Calculated properties

r2SCAN gives the N-N pair (N(O)–N(O)) in bixbyite yttrium oxide (q = +3, point group C1) a bond length N-N (at the defect) of 1.179 Å and a net spin moment of 1 μB.

RPBE at r2SCAN's lattice predicts that the Zr-N pair (Zr(Al)–N(i)) in wurtzite aluminum nitride (Cs geometry, charge q = 0) has a bond length N-N (at the defect) of 1.489 Å.